DFT results

Formula	Symmetry	Case	Functional	Result	expt.
Co3Si	#194	(0001) slab, 3.9 Å slab	r²SCAN+rVV10	workfunction 4.97 eV	-
L10 NiFe	-	(110) slab, 10.5 Å slab	DFT (PBE)	total magnetic moment per atom 1.70 μB per atom	-
LaNiSi	I41md	neutral La interstitial, 30-atom cell	DFT (r2SCAN)	mean density of states in a window of roughly ±0.4 eV centred on EF 0.683 states/eV per atom	-
chalcopyrite AgAlSe2	I-42d	(110) surface, 6.4 Å film	DFT (PBEsol)	IP 5.89 eV	-
C54 titanium disilicide	-	(110) slab, 8.2 Å slab	DFT (PBE)	workfunction 4.02 eV	TiSi2 (Fddd): work function = 3.95 eV
rutile hafnium oxide	-	(100) slab, 9.6 Å slab	DFT (LDA)	electron affinity (EA) 3.84 eV	HfO2 (phase not stated): electron affinity = 2.7 eV
calcium nitride chloride	#166	-	r²SCAN+D3(BJ)-ATM	atomic volume 18.7 Å^3/atom	-
lithium antimonide	#225	(110) slab, 4.6 Å slab	TPSS	calculated energy gap 0.74 eV	bulk Li3Sb (β, Fm-3m): band gap = 1.25 eV
GaAl3PSb3	#8	(010) slab, 10.6 Å slab	DFT (PBEsol)	IP 4.91 eV	-
L12 NbRu3	-	(111) slab, 11.2 Å slab	DFT (PBE)	surface energy 2.25 J/m^2	-
Ag2Cu	-	slab model of the (0001) surface, ~13 Å thick ({111} of the parent cubic lattice), outermost Ag replaced by Cd	DFT (LDA)	calculated energy gap 0.00 eV	-
KNaH2S2	Pm	neutral K interstitial, 36-atom cell	DFT (PBE)	largest displacement of a host atom 2.279 Å	-